Calculated properties

When SrTiGeO5 (P21/c) ((001) biaxial strain, ε = +2.4%) is calculated with GGA-PBEsol, the strain energy is 9.446 meV/atom and the average in-plane stress (σ_xx + σ_yy)/2 (tensile > 0) is 4.799 GPa. We ran GGA-PBEsol on FePtNi4 (P3m1) ((0001) biaxial strain, ε = +0.5%) and found that its average volume per atom is 11.6 Å³ per atom. When Co2PtPd2Si5 (P4mm) is calculated with GGA-PBEsol, the DOS within ~0.2 eV of E_F is 0.502 states/eV per atom. We ran LDA on VS2 (P-3m1) ((0001) biaxial strain, ε = +3.6%) (remark: doubtful: it includes the strain energy of another functional's geometry) and found that its strain energy is 43.27 meV/atom. When Li4OI2 (I4/mmm) is calculated with HSE06@PBE, the theoretical minimum direct band gap is 5.744 eV. We ran PET-OMAD-S (machine-learned potential) on ordered Li3P0.5As0.5 (P-6m2) and found that its average volume per atom is 15.0 Å³ per atom. We ran rev-vdW-DF2 on ordered Ge0.5Si0.5C (P-6m2) (ordering with P-6m2 symmetry, 50% of pairs unlike) and found that its average volume per atom is 14.6 Å³ per atom. We ran LDA+U on CuScO2 (P4/mmm) and found that its theoretical band gap is 0.00 eV. When CuScO2 (phase not stated) is measured, the optical gap is 3.3 eV. We ran PET-MAD-S 1.6 (machine-learned potential) on Sr2HfSnO6 (P4/mmm) (at 4 GPa) and found that its average volume per atom is 13.4 Å³ per atom. When Zr5CN4 (I4/m) is calculated with GGA-PBE, the ΔE_f is -1.63 eV/atom. When Sn2SeTe (Cm) (+1.5% uniaxial strain along [001]) is calculated with GGA-PBEsol, the average volume per atom is 28.8 Å³ per atom. When β-brass (CuZn) is calculated with PBEsol+SOC, the theoretical band gap is 0.00 eV. In the lab, CuZn (Pm-3m) shows a band gap of 0 eV (metallic, no gap). When K4SbTaO6 (P3) (-1.5% [0001] uniaxial strain) is calculated with r²SCAN, the average volume per atom is 16.9 Å³ per atom. When GaBP2 (P-4m2) ((001) biaxial strain, ε = -1%) is calculated with GGA-PBE, the strain energy is 2.444 meV/atom and the average in-plane stress (σ_xx + σ_yy)/2 (tensile > 0) is -2.449 GPa. When Li2PbHfSe4 (Pmm2) is calculated with GGA-PBE, the theoretical minimum direct band gap is 0.697 eV. When ordered Si0.5Ge0.375Sn0.125 (Pm) ((100) biaxial strain, ε = -1.5%) is calculated with GGA-PBE, the length of lattice vector a is 6.665 Å, the b-axis length is 3.954 Å, the c lattice constant is 6.878 Å, the mass density is 4.113 g/cc, the ⟨d_NN⟩ is 2.410 Å and the minimum first-shell coordination distance d_min of Sn is 2.562 Å. When Ge2Si (C2/m) (+1% biaxial strain in the (001) plane) is calculated with AM05, the lowest ω_opt(Γ) (< 0 if imaginary) is 85.36 1/cm. When AuSb4 (C2/c) is calculated with GGA-PBE, the DOS within ~0.2 eV of E_F is 0.448 states/eV per atom. We ran r²SCAN on HgTiPt2 (Fm-3m) and found that its lowest ω_opt(Γ) (< 0 if imaginary) is 70.44 1/cm. When zinc-blende AlP (F-43m) is calculated with r²SCAN, the average volume per atom is 20.5 Å³ per atom. When NbTaSe2Te2 (P-6m2) (at 3 GPa) is calculated with GGA-PBEsol, the DOS within ~0.2 eV of E_F is 1.039 states/eV per atom. We ran rev-vdW-DF2 on SnReSe4 (P3m1) (at 0.5 gigapascals) and found that its average volume per atom is 23.2 Å³ per atom. When ScInO3 (P63/mmc) is calculated with GGA-PBE, the average volume per atom is 13.3 Å³ per atom. We ran EAM (force field) on NiAgCu2 (P21/m) (-3% equibiaxial strain in (010), other strain components zero) and found that its strain energy is 21.37 meV/atom and its average in-plane stress (σ_xx + σ_yy)/2 (tensile > 0) is -9.120 GPa.